Calculated properties

1. SrMgIrGe2 (I-4m2): r2SCAN number of 5d electrons per iridium atom in filled states 8.3, occupied Ir 5d band center relative to the Fermi level -2.48 eV, number of 4s electrons per germanium atom in filled states 1.6, occupied Ge 4s band center relative to the Fermi level -8.85 eV, number of 4p electrons per germanium atom in filled states 3.4, occupied Ge 4p band center relative to the Fermi level -2.89 eV
2. MnFe2AlC (C2/m, No. 12): r2SCAN number of 2p electrons per carbon atom in filled states 3.6, occupied C 2p band center relative to the Fermi level -5.26 eV